crystal; case; theory; remark; impurity segregation energy, bulk Ir interstitial site as zero (negative = exothermic segregation) [eV]
boron impurity at the CSL Σ9 (221)[1-10] symmetric tilt boundary in fcc iridium; preferred interstitial site, areal solute density 1/0.89 nm⁻²; r²SCAN; this method missed its lab check; -1.74